Simulation summary

## Se-doped InSb (F-43m, 4.5×10²⁰ cm⁻³, 3.12% of Sb sites substituted), periodically arranged neutral dopants, cell fixed to the undoped r2SCAN+rVV10 one
DFT-r2SCAN results
remark: not checked against measurements; rough, as the carriers share unlike valleys
mean linear lattice strain if the cell were freed: 0.005 %
linear lattice strain per dopant density: 0.11 Å³
computed change in the band gap from the dopants' lattice strain alone: -0.001 eV

## AlSb:Ge (F-43m, [Ge] = 1.1×10²¹ cm⁻³, 6.25% of the Sb sublattice), periodically arranged neutral dopants, cell fixed to the undoped r2SCAN+rVV10 one
DFT-r2SCAN results
remark: not checked against measurements
mean linear lattice strain if the cell were freed: -0.438 %
linear lattice strain per dopant density: -4.09 Å³
computed change in the band gap from the dopants' lattice strain alone: -0.018 eV

## hexagonal 2H-MoTe2 (P63/mmc) with Te sites 2.08% occupied by Si (5.4×10²⁰ dopants/cm³), bulk layered solid, periodic dopant array in the neutral charge state, lattice constrained to that of the undoped solid (r2SCAN+rVV10)
r2SCAN+rVV10 results
remark: not checked against measurements
mean linear lattice strain if the cell were freed: 0.000 %
lattice strain along c if the cell were freed: -0.100 %
lattice strain perpendicular to c if the cell were freed: 0.050 %
linear lattice strain per dopant density: 0.00 Å³
computed change in the band gap from the dopants' lattice strain alone: -0.007 eV

## O-substituted InN (P63mc, N-site dopant fraction 2.78%, dopant density 8.9×10²⁰ cm⁻³), periodically repeated neutral dopants, lattice constants fixed at the undoped r2SCAN values
DFT-r2SCAN results
remark: not checked against measurements
mean linear lattice strain if the cell were freed: 0.099 %
lattice strain along c if the cell were freed: 0.145 %
lattice strain perpendicular to c if the cell were freed: 0.076 %
linear lattice strain per dopant density: 1.11 Å³

## InP:Y (F-43m, [Y] = 1.2×10²¹ cm⁻³, 6.25% of the In sublattice), periodically arranged neutral dopants, cell fixed to the undoped r2SCAN+rVV10 one
DFT-r2SCAN results
remark: not checked against measurements
mean linear lattice strain if the cell were freed: 0.448 %
linear lattice strain per dopant density: 3.65 Å³
computed change in the band gap from the dopants' lattice strain alone: -0.078 eV

## AlSb (F-43m) with Ge on 1.56% of the Al sites (2.7×10²⁰ cm⁻³), periodic array of neutral dopants, at the undoped r2SCAN+rVV10 lattice
DFT-r2SCAN results
remark: not checked against measurements
mean linear lattice strain if the cell were freed: 0.036 %
linear lattice strain per dopant density: 1.35 Å³
computed change in the band gap from the dopants' lattice strain alone: 0.001 eV

## Zn2SnO4 (P4122) with 25% of the Sn sites occupied by Zr (3.1×10²¹ cm⁻³), periodically repeated neutral dopants, lattice constants fixed at the undoped r2SCAN values
DFT-r2SCAN results
remark: not checked against measurements
mean linear lattice strain if the cell were freed: 0.174 %
lattice strain along c if the cell were freed: 0.037 %
lattice strain perpendicular to c if the cell were freed: 0.243 %
linear lattice strain per dopant density: 0.57 Å³
computed change in the band gap from the dopants' lattice strain alone: -0.017 eV

## Al-doped InAs (F-43m, 2.8×10²⁰ cm⁻³, 1.56% of In sites substituted), periodically arranged neutral dopants, cell fixed to the undoped r2SCAN+rVV10 one
DFT-r2SCAN results
remark: not checked against measurements
mean linear lattice strain if the cell were freed: -0.115 %
linear lattice strain per dopant density: -4.14 Å³
computed change in the band gap from the dopants' lattice strain alone: 0.019 eV

## AlAs (F-43m) with C on 3.12% of the As sites (6.8×10²⁰ cm⁻³), periodic array of neutral dopants, at the undoped r2SCAN lattice
DFT-r2SCAN results
remark: not checked against measurements
mean linear lattice strain if the cell were freed: -0.644 %
linear lattice strain per dopant density: -9.44 Å³
computed change in the band gap from the dopants' lattice strain alone: -0.029 eV

## Mn-doped ZnO (P63mc, 2.78% of Zn sites substituted, 1.2×10²¹ cm⁻³), periodically repeated neutral dopants, lattice constants fixed at the undoped r2SCAN values
DFT-r2SCAN results
remark: not checked against measurements
mean linear lattice strain if the cell were freed: 0.104 %
lattice strain along c if the cell were freed: 0.095 %
lattice strain perpendicular to c if the cell were freed: 0.109 %
linear lattice strain per dopant density: 0.89 Å³
computed change in the band gap from the dopants' lattice strain alone: -0.004 eV

## Si-doped GaAlAs2 (P-4m2, 6.25% of Ga sites substituted, 6.8×10²⁰ cm⁻³), ordered alloy, periodically repeated neutral dopants, lattice constants fixed at the undoped r2SCAN values
DFT-r2SCAN results
remark: not checked against measurements; rough, as the carriers share unlike valleys
mean linear lattice strain if the cell were freed: 0.006 %
lattice strain along c if the cell were freed: -0.017 %
lattice strain perpendicular to c if the cell were freed: 0.017 %
linear lattice strain per dopant density: 0.08 Å³
computed change in the band gap from the dopants' lattice strain alone: 0.000 eV

## heavily Si-doped γ-InSe (R3m), [Si] = 1.1×10²¹ cm⁻³ (6.25% of In sites), bulk layered crystal, periodic array of neutral dopants, site beside 3 Se and 1 In (in its layer's upper half, along z), at the undoped r2SCAN+rVV10 lattice, site symmetry 3m
r2SCAN+rVV10 results
remark: not checked against measurements; another form is close in energy, and other methods may prefer it; rough, as the carriers share unlike valleys
mean linear lattice strain if the cell were freed: -0.255 %
lattice strain along c if the cell were freed: -0.735 %
lattice strain perpendicular to c if the cell were freed: -0.015 %
linear lattice strain per dopant density: -2.40 Å³
computed change in the band gap from the dopants' lattice strain alone: -0.038 eV